First-principles data

transition-state theory on r2SCAN+rVV10 gives Mo(CO)6 adsorbed on a full inhibitor layer of pyrrole (bound by pyrrole → C4H4N* + ½ H2; 3.9 per nm²) on pristine TiN(100) (surface cell area 1.78 nm²) (remark: not checked against measurements; the inhibitors move aside, over an unknown barrier; with estimated vibrations) an Ea(molecular desorption, 250 °C) in the Arrhenius rate law of 0.67 eV, a log10 A (s⁻¹), molecular desorption, 250 °C of 18.9, a log10 of the rate coefficient for molecular desorption in s⁻¹ at 150 °C of 10.9 and a log10 of the rate coefficient for molecular desorption in s⁻¹ at 250 °C of 12.4.

transition-state theory on r2SCAN+rVV10 predicts that the reaction O-H* + AlH3(NMe3) → O-AlH2(NMe3)* + H2 (AlH3(NMe3) = trihydrido(trimethylamine)aluminium) at a full inhibitor layer of (dimethylamino)trimethylsilane (bound by SiMe3(NMe2) + H* → SiC3H9* + C2H7N; 0.7 per nm²) on methyl-functionalized amorphous SiO₂ (model of SiOCH) with 2.8 Si-CH₃/nm² and 1.4 OH/nm² (in-plane cell area 1.45 nm², pressure of the gas 10 Pa) (remark: not checked against measurements; one patch of a glass that a learned potential made; the slab may have a lower form; with estimated vibrations) has a common logarithm of the net per-site reaction rate in s⁻¹ at 150 °C, competition from other reactions ignored of -10.8, a common logarithm of the net per-site reaction rate in s⁻¹ at 250 °C, competition from other reactions ignored of -8.9 and a common logarithm of the net per-site reaction rate in s⁻¹ at 350 °C, competition from other reactions ignored of -7.5.

r2SCAN+rVV10 gives the reaction Hf(NMe2)4 → Hf(NMe2)3* + NMe2* (Hf(NMe2)4 = tetrakis(dimethylamido)hafnium) at a full inhibitor layer of aniline (bound by aniline → C6H6N* + ½ H2; 3.3 per nm²) on bare Ru(10-10) (0.92 nm² cell) (remark: r2SCAN+rVV10's magnetism here may be an artefact; the inhibitors move aside, over an unknown barrier) a dTS(Hf–N), reacting atoms of 2.97 Å, a dTS(Hf–Ru), reacting atoms of 4.19 Å and a dTS(N–Ru), reacting atoms of 2.07 Å.

transition-state theory on optB88-vdW//r2SCAN+rVV10 predicts that the reaction [C4H9O3P]H* + Ru(EtCp)2 → [C4H9O3P]Ru(EtCp)* + EtCpH (Ru(EtCp)2 = bis(ethylcyclopentadienyl)ruthenium) at a full inhibitor layer of butylphosphonic acid (bound by BuPO3H2 + OH* → PC4H10O3* + H2O; 5.4 per nm²), less one molecule per cell, on a-Al₂O₃ with an OH site density of 7.2 sites/nm² (in-plane cell area 1.11 nm², pressure of the gas 10 Pa) (remark: not checked against measurements; one patch of a glass that a learned potential made; the reference layer relaxed to a lower form; the slab has a lower form; with estimated vibrations) has a log10 k_des (k_des in s⁻¹) for the gaseous product at 250 °C of 12.3.

transition-state theory on ωB97M-V//r2SCAN+rVV10 gives the reaction N-H* + NiCp2 → N-Ni(C5H5)* + CpH (NiCp2 = bis(cyclopentadienyl)nickel) on a-Si₃N₄ with an areal density of 4.3 per nm² for NH₂ and 4.3 per nm² for NH (in-plane cell area 1.16 nm², pressure of the gas 10 Pa) (remark: r2SCAN+rVV10 missed its lab check on sticking probabilities; a lower path may exist; a spin crossing wasn't calculated; its edge-sharing tetrahedra may be unusually reactive; one patch of a glass that a learned potential made; the slab has a lower form) an Arrhenius activation energy for reaction from the adsorbed state (250 °C) of 1.87 eV, a common logarithm of the forward reaction rate coefficient (per second, from the adsorbed state) at 250 °C of -7.9, a log10 of the reverse rate constant in s⁻¹ at 250 °C of 6.3 and a log10 γ (γ = reaction probability per collision) at 250 °C of -17.7.

transition-state theory on r2SCAN+rVV10 predicts that the reaction InCp → C5H4In* + H* (by C-H scission; InCp = (cyclopentadienyl)indium) at a full inhibitor layer of butanethiol (bound by BuSH → C4H9S* + ½ H2; 5.9 per nm²) on bare Mo(110) (1.54 nm² cell, gas at 10 Pa) (remark: not checked against measurements; from a constrained structure, not a true saddle; the inhibitors move aside, over an unknown barrier; the top may be a constrained point on the way into the layer; with estimated vibrations) has a common logarithm of the net per-site reaction rate in s⁻¹ at 150 °C, competition from other reactions ignored of -33.9, a common logarithm of the net per-site reaction rate in s⁻¹ at 250 °C, competition from other reactions ignored of -27.5 and a common logarithm of the net per-site reaction rate in s⁻¹ at 350 °C, competition from other reactions ignored of -23.1.

transition-state theory on r2SCAN+rVV10 gives the reaction [C4H9S]* + RuCpEt(CO)2 → Et* + [C4H9S]Ru(C5H5)(CO)2 (RuCpEt(CO)2 = dicarbonyl(cyclopentadienyl)(ethyl)ruthenium) at a full inhibitor layer of butanethiol (bound by BuSH → C4H9S* + ½ H2; 6.1 per nm²) on clean (111) facet of Cu (in-plane cell area 1.48 nm², pressure of the gas 10 Pa) (remark: not checked against measurements; a surface atom is drawn up, over an unknown barrier; an inhibitor lifts off the surface, over an unknown barrier; from a constrained structure, not a true saddle; with estimated vibrations) a log10 of the pre-exponential factor for the reaction from the adsorbed state in s⁻¹ at 250 °C of 12.2 and a common logarithm of the forward reaction rate coefficient (per second, from the adsorbed state) at 250 °C of -38.7.

transition-state theory on r2SCAN+rVV10 gives H2 adsorbed on a full inhibitor layer of aniline (bound by aniline → C6H6N* + ½ H2; 2.7 per nm²) on clean (110) facet of W (surface cell area 1.48 nm²) (remark: this method missed its lab check on layers' densities and losses) a log10 A (s⁻¹), molecular desorption, 250 °C of 12.6, a log10 of the rate coefficient for molecular desorption in s⁻¹ at 150 °C of 12.8, a log10 of the rate coefficient for molecular desorption in s⁻¹ at 250 °C of 12.8, a log10 of the rate coefficient for molecular desorption in s⁻¹ at 350 °C of 12.7 and a log10 of the rate coefficient for molecular desorption in s⁻¹ at 450 °C of 12.7.